r²SCAN predicts that SrRuO4 in I4_1/a (bands: r2scan) has a frontier d-band width W of 0.80 eV, a magnitude of the largest tight-binding hopping matrix element of the frontier d bands of 0.067 eV and an energy spread of the frontier d-orbital levels of 0.11 eV.